Computed values

trimolybdenum silicide (Pm-3n, #223), B(i) diffusion, at the highest-energy saddle point for 3D diffusion, B coordinated by 1 Si and 4 Mo by r²SCAN → shortest B-Si distance 1.95 Å, shortest B-Mo distance 1.97 Å, distance of B from the nearest ideal Mo site 1.52 Å, length of B's hop 1.27 Å